crystal, case, functional, result
"stepped silicon (001)-(2×1) surface, rebonded SB edge structure, all other surface sites capped by H", "reaction B(CH3)3(g) → B(CH3)2* + CH3* (dissociative adsorption) at two neighbouring rebonded atoms at a step's foot (bare Si and bare Si), cell cross-section 4.73 nm² parallel to the surface", r2SCAN+rVV10, ZPE(TS) − ZPE(adsorbed state) 0.02 eV; ZPE(TS) − ZPE(separated reactants) 0.03 eV; zero-point energy correction to the adsorption energy before reaction 0.01 eV; difference in zero-point energy between the product and the separated reactants (product minus reactants) 0.04 eV
α-cristobalite SiO2(101) surface with 4.9 single silanols/nm², "etch step (*O)3Si(SH) + H2O(g) → (*O)3Si(OH) + H2S(g) (H2O replacing SH), computational cell spanning 1.63 nm² in the surface plane", r2SCAN+rVV10, zero-point vibrational energy (ZPVE) correction to the barrier height from the adsorbed state -0.07 eV; ΔZPE (separated reactants → TS) 0.03 eV; ZPE correction to the reactant adsorption energy 0.1 eV; ZPE(separated products) − ZPE(separated reactants) -0.04 eV